{"compound": "Ni3Ge2", "space_group": "R-3m", "system": "(0001) surface, 18.3 Å film", "method": "r2SCAN meta-GGA", "average nearest-neighbor distance [angstrom]": 2.384, "distance between the top and bottom atomic planes of the slab [angstrom]": 16.77, "smallest interatomic separation [angstrom]": 2.329}
{"compound": "SiBiTe3", "space_group": "R-3", "system": "isolated sheet, 2 layers thick", "method": "HSE06+D3", "average nearest-neighbor distance [angstrom]": 2.599, "thickness excluding van der Waals radii [angstrom]": 11.32, "average interlayer spacing [angstrom]": 7.359}
{"compound": "ordered In0.5Ga0.5Bi(110)", "space_group": "I-42d", "system": "film 4.6 angstroms in thickness", "method": "r2SCAN meta-GGA", "average nearest-neighbor distance [angstrom]": 2.763, "distance between the top and bottom atomic planes of the slab [angstrom]": 3.174, "smallest interatomic separation [angstrom]": 2.711}
{"compound": "U4ReOsAl6(10-10)", "space_group": "P-3m1", "system": "film 13.6 angstroms in thickness", "method": "GGA-PBEsol", "average nearest-neighbor distance [angstrom]": 2.576, "distance between the top and bottom atomic planes of the slab [angstrom]": 11.94, "smallest interatomic separation [angstrom]": 2.505}